Computed values

[GGA-PBE] GeSi7 (space group P-4m2, tetragonal), point defect B_Si (site 4 of 4), under -3% of biaxial strain in the (001) plane, 1 in 28: unit-cell parameter a = 3.780 Å, lattice parameter c = 11.07 Å, mean dopant-site bond length (CN = 4) = 2.071 Å, relative change in mean atomic volume = -1.281 %
[MACE-MPA-0 (machine-learned potential)] titanium iron antimonide (TiFeSb) (space group F-43m, cubic), (110)-oriented surface, 4.2 Å film: surface energy γ = 1.44 J/m2
[GGA-PBE] Hf2TiN3 (space group Immm): ΔE_f = -1.74 eV per atom
[GGA-PBEsol] cadmium mercury zinc sulfide (CdHgZn2S4) (space group P3m1, trigonal), (11-20)-oriented surface, 3.9 Å film: ⟨d_NN⟩ = 2.292 Å, vertical distance between the film's topmost and bottommost nuclei = 2.569 Å, shortest interatomic distance = 2.241 Å
[PBE+D3(BJ)] ZrSnS2Se2 (space group P2/m, monoclinic), 2D sheet, 2 layers: vacuum work function = 6.10 eV
[r²SCAN] TaNbC (space group P3m1), Cr substituting for Nb, 1 in 9: DOS within ~0.4 eV of E_F = 0.345 states/eV per atom
[HSE06@PBE] m-zirconia, (010)-oriented surface, 10.5 Å film: E_vac − E_VBM = 4.85 eV
[GGA-PBEsol] chalcopyrite silver gallium selenide, (110)-oriented surface, 6.3 Å film: calculated E_g = 1.32 eV [measured: bulk AgGaSe2 (I-42d): band gap 1.8 eV]